Simulation summary

At the PET-MAD-S 1.6 (machine-learned potential) level, C₄Hf₃Nb₂ in #12 (remark: without LO-TO splitting) shows a highest-frequency Γ mode without LO–TO splitting of 653 cm-1.